{"formula": "Y2Te3", "sg": "Fddd", "xc": "GGA-PBE", "formation enthalpy [eV/atom]": -1.45}
{"formula": "B₄MgY", "sg": "#65", "xc": "r²SCAN", "formation enthalpy [eV/atom]": -0.46}
{"formula": "AlKO₄Si", "sg": "#82", "xc": "r²SCAN", "net magnetic moment μ [Bohr magnetons per atom]": 0.00}
{"formula": "K₂O₇Ti₃", "sg": "#11", "xc": "r2SCAN+rVV10", "bulk modulus K [GPa]": 103}